Computed values

r2SCAN+rVV10 predicts that the band of the antisymmetric Zn-F stretch of F bonded to three Zn (mixed with the skeletal bend at Zn bonded to four F and O; skeletal bend at Zn bonded to two F and two O; 10 modes per cell) on fluorinated wurtzite ZnO(10-10), with 11.9 F per nm² (A_cell = 1.3 nm²) has a mean internuclear distance r of the bonds taking part in the stretch of 2.014 Å and a longitudinal Cartesian force constant between the bonded atoms of 4.1 eV/Å².

LAK on r2SCAN geometries gives a Zn atom (bonded to 4 O at 1.92 to 2.05 Å) in amorphous oxide with a metal composition of In:Ga:Zn = 2:1:3 (undefected host, quenched structure no. 3) (remark: such values missed their lab check; a learned potential made the glass; the sign means little, as η is near 1) a ⁶⁷Zn quadrupolar coupling constant C_Q of -18.1 MHz.